DFT results

compound  space group  system  method  theoretical E_gap [eV]
GaAl4P5 (gallium aluminum phosphide)  I-4, #82  -  PBEsol  1.5
LiScC  F-43m  -1% uniaxial strain along [111]  HSE06  1.7
HgBeS2  Cm  -  DD-RSH-CAM  2.5
Al2NP  Pmn21, #31  +2% equibiaxial strain in (001), other strain components zero  r2SCANh  1.1